Calculated properties

Crystal	Symmetry	Case	Functional	E$_g$ of the adopted band structure in HSE06 with spin-orbit interaction [eV]
BeAl$_2$O$_4$	Pnma	temperature: 300, bands: hse06, carriers: holes, doping: 19	r²SCAN's bands fitted to HSE06's (with spin-orbit coupling)	8.33
Ga$_2$GeI$_2$	I-4m2	temperature: 300, bands: hse06, carriers: holes, doping: 19	r²SCAN's bands fitted to HSE06's (with spin-orbit coupling)	1.50
corundum-type Mg$_4$Ta$_2$O$_9$	-	temperature: 300, bands: hse06, carriers: holes, doping: 19	r²SCAN's bands fitted to HSE06's (with spin-orbit coupling)	5.91
Li$_2$MgH$_4$	Fd-3m	temperature: 600, bands: hse06, carriers: holes, doping: 21	r²SCAN's bands fitted to HSE06's (with spin-orbit coupling)	4.94
NbCl$_4$	C2/m	-	r²SCAN's bands fitted to HSE06's (with spin-orbit coupling)	2.02
defect chalcopyrite ZnIn$_2$Te$_4$	-	temperature: 300, bands: hse06, carriers: electrons, doping: 19	r²SCAN's bands fitted to HSE06's (with spin-orbit coupling)	1.45
orthorhombic Bi2Se3	Pnma	temperature: 300, bands: hse06, carriers: electrons, doping: 19	r²SCAN's bands fitted to HSE06's (with spin-orbit coupling)	1.00
CdZnTe$_2$	P-4m2	temperature: 300, bands: hse06, carriers: electrons, doping: 19	r²SCAN's bands fitted to HSE06's (with spin-orbit coupling)	1.51
KNa$_2$BN$_2$	I4/mmm	-	r²SCAN's bands fitted to HSE06's (with spin-orbit coupling)	3.05
KLiS	P4/nmm	-	r²SCAN's bands fitted to HSE06's (with spin-orbit coupling)	4.12
3R β-CuSCN	R3m	temperature: 300, bands: hse06, carriers: holes, doping: 19	r²SCAN's bands fitted to HSE06's (with spin-orbit coupling)	3.38
Y$_2$CBr$_2$	P-3m1	-	r²SCAN's bands fitted to HSE06's (with spin-orbit coupling)	1.46
ZnBeS$_2$	I-42d	temperature: 300, bands: hse06, carriers: holes, doping: 19	r²SCAN's bands fitted to HSE06's (with spin-orbit coupling)	4.12
MoSeS	P6$_3$mc	temperature: 300, bands: hse06, carriers: holes, doping: 19	r²SCAN's bands fitted to HSE06's (with spin-orbit coupling)	1.09
KTaN$_2$	Pna2$_1$	temperature: 300, bands: hse06, carriers: holes, doping: 19	r²SCAN's bands fitted to HSE06's (with spin-orbit coupling)	3.44
rock-salt CaO	Fm-3m	temperature: 300, bands: hse06, carriers: holes, doping: 19	r²SCAN's bands fitted to HSE06's (with spin-orbit coupling)	5.30
CuZn$_2$AlS$_4$	I-42m	temperature: 300, bands: hse06, carriers: holes, doping: 19	r²SCAN's bands fitted to HSE06's (with spin-orbit coupling)	3.08
Zn$_5$TeSe$_4$	I-4m2	temperature: 300, bands: hse06, carriers: holes, doping: 19	r²SCAN's bands fitted to HSE06's (with spin-orbit coupling)	1.84
calcite-type InBO3	R-3c	temperature: 300, bands: hse06, carriers: holes, doping: 19	r²SCAN's bands fitted to HSE06's (with spin-orbit coupling)	4.70
Ca$_2$GeO$_4$	Pnma	-	r²SCAN's bands fitted to HSE06's (with spin-orbit coupling)	5.46
TlNbCl6	R-3	temperature: 300, bands: hse06, carriers: holes, doping: 19	r²SCAN's bands fitted to HSE06's (with spin-orbit coupling)	3.09
Bi2GeTe4	R-3m	temperature: 600, bands: hse06, carriers: holes, doping: 19	r²SCAN's bands fitted to HSE06's (with spin-orbit coupling)	0.07
LiSrBi	P6$_3$/mmc	temperature: 600, bands: hse06, carriers: electrons, doping: 19	r²SCAN's bands fitted to HSE06's (with spin-orbit coupling)	0.58
Rb$_2$Pd$_3$S$_4$	Fddd	-	r²SCAN's bands fitted to HSE06's (with spin-orbit coupling)	2.33